DFT results

[r²SCAN+SOC] Au1 Ba1 Sc1 Se3 [P21/m, no. 11], neutral Ba vacancy, 24 atoms per supercell: calculated energy gap between occupied and unoccupied states = 0.000 eV
[OFR2] As1 Sc2 [P4/nmm, no. 129], (101) face, film thickness 13.9 Å: work function φ = 3.0 eV